Within HISS, the (1 1 0) surface plane of SrGeF₆ (#225) (11.9 Å thick film) is found to have a calculated energy gap of 8.2 eV.